Calculated properties

Hf3ZrCN3 (space group I4mm) by MACE-MPA-0 (machine-learned potential) -> Hill-averaged shear modulus G<sub>H</sub> 168.8 GPa, aggregate Young's modulus Y (VRH) 423.4 GPa, c<sub>11</sub> 577.4 GPa, c<sub>12</sub> 156.2 GPa, c<sub>13</sub> 145.0 GPa, c<sub>33</sub> 537.9 GPa
cobalt tungsten silicide (CoWSi<sub>2</sub>) (space group P4/mmm, tetragonal) by r²SCAN -> N(E) within ~0.2 eV of E<sub>F</sub> 0.578 states/eV per atom, average electron speed at the Fermi level 4.768 10⁵ m/s
ordered W<sub>0.5</sub>Mo<sub>0.5</sub>N (space group Pmm2, orthorhombic), uniaxial [010] strain of -0.75% by GGA-PBEsol -> N(E) within ~0.2 eV of E<sub>F</sub> 0.511 states/eV per atom, average electron speed at the Fermi level 5.424 10⁵ m/s, total energy per atom referenced to zero strain 1.036 meV per atom, uniaxial tensile stress (negative in compression) -4.535 GPa
AuCuSn<sub>2</sub> intermetallic (space group P-3m1, trigonal) by GGA-PBE -> elastic-constant Debye temperature T<sub>D</sub> 200.1 K
ScSbSeTe<sub>2</sub> (space group P2<sub>1</sub>/m, monoclinic) by PET-OMAD-S+D3(BJ) (machine-learned potential) -> Hill-averaged shear modulus G<sub>H</sub> 24.06 GPa, aggregate Young's modulus Y (VRH) 60.32 GPa, Poisson's ratio from the Hill-averaged bulk and shear moduli 0.254, v<sub>L</sub> (polycrystal) 3.438 km s⁻¹, shear sound speed (polycrystalline) 1.976 km s⁻¹, elastic-constant Debye temperature T<sub>D</sub> 217.8 K
IrCuAl<sub>6</sub> intermetallic (space group P-6m2, hexagonal), at 6 GPa by RPBE -> computed energy band gap 0.00 eV
molybdenum rhenium sulfide (MoReS<sub>6</sub>) (space group P4/m, tetragonal), at 2 GPa by GGA-PBEsol -> ΔV/V<sub>0</sub> -1.533 %
barium strontium hafnium oxide (BaSrHf₂O₆) (space group P4/mmm) by DFT-LDA -> computed direct band gap 3.765 eV
Ca2Sc2CAs2 (space group P-6m2) by SevenNet-l3i5 (machine-learned potential) (remark: without LO-TO splitting) -> highest phonon wavenumber at q = 0 (without LO–TO splitting) 496 cm^-1
Si<sub>4</sub>C<sub>3</sub>Ge (space group P3m1, trigonal) by LAK -> N(E) within ~0.2 eV of E<sub>F</sub> 0.186 states/eV per atom
cobalt monoxide (space group I-4m2, tetragonal), +3.6% shear deformation between [110] and [001] by LDA+U -> maximum atom-resolved spin moment 2.562 μ_B [lab value: unstrained CoO (NaCl type, Fm-3m): ordered moment 3.8 μB (for Co, extrapolated to 0 K)]
GaAlPSb (space group R3m) by GW (G₀W₀@PBE) -> computed energy band gap 0.95 eV
In<sub>3</sub>O<sub>4</sub>Br (space group P4/mmm, tetragonal) by GGA-PBEsol -> formation enthalpy -1.25 eV/atom
Zr5Al2C3 (space group R-3m), -1.6% uniaxial strain along [0001] by PET-OMAD-S (machine-learned potential) -> V/N 16.0 Å³/atom
zirconium magnesium aluminum carbide (Zr<sub>4</sub>MgAlC<sub>2</sub>) (space group P-6m2, hexagonal) by PET-OMat-S (machine-learned potential) -> lowest ω<sub>opt</sub>(Γ) (< 0 if imaginary) 49.38 cm^-1
Fe6SnGe2Si3 (space group P3m1), +3.6% uniaxial strain along [0001], other dimensions held by GGA-PBEsol -> N(E) within ~0.4 eV of E<sub>F</sub> 0.861 states/eV per atom, degree of spin polarisation around E<sub>F</sub> -55.76 %, maximum atom-resolved spin moment 1.290 μ_B, uniaxial tensile stress (negative in compression) 8.664 GPa
Co2OS (space group P-6m2), at 10 GPa by GGA-PBEsol (remark: without LO-TO splitting) -> highest phonon wavenumber at q = 0 (without LO–TO splitting) 458 cm^-1
rutile stannic oxide (space group P4<sub>2</sub>/mnm, tetragonal), +3.6% shear deformation between [001] and [100] by MACE-MPA-0 (machine-learned potential) -> total energy per atom referenced to zero strain 4.360 meV per atom, shear stress component 3.101 GPa
scandium indium yttrium nitride (Sc<sub>3</sub>InYN<sub>5</sub>) (space group I4mm, tetragonal) by GGA-PBEsol -> V/N 12.2 Å³/atom
indium aluminum antimonide (In<sub>2</sub>AlSb<sub>3</sub>) (space group P-3m1, trigonal) by r²SCAN -> V/N 26.6 Å³/atom
germanium (space group P4<sub>3</sub>2<sub>1</sub>2, tetragonal) by GGA-PBE -> Hill-averaged shear modulus G<sub>H</sub> 41.89 GPa, aggregate Young's modulus Y (VRH) 98.93 GPa, c<sub>11</sub> 136.6 GPa, c<sub>12</sub> 19.37 GPa, c<sub>13</sub> 24.24 GPa [lab value: Ge (Fd-3m): Young's modulus 133 GPa (single crystal, 298 K, whisker, along its axis); Ge (diamond cubic, Fd-3m): shear modulus 52 GPa (300 K, square root of c44(c11-c12)/2 from single-crystal constants)]
Ni2ZnPb (space group Fm-3m), on the lattice of Ni2ZnGe by GGA-PBEsol -> magnetization M 0.00 μB/atom
magnesium zinc selenide (MgZn<sub>2</sub>Se<sub>3</sub>) (space group Imm2, orthorhombic), uniaxial [001] strain of +3% by PET-OMat-S (machine-learned potential) -> total energy per atom referenced to zero strain 2.874 meV per atom, uniaxial tensile stress (negative in compression) 1.289 GPa
samarium iron gallium sulfide (Sm<sub>3</sub>FeGaS<sub>7</sub>) (space group P6<sub>3</sub>, hexagonal) by GGA-PBE -> formation enthalpy -1.77 eV/atom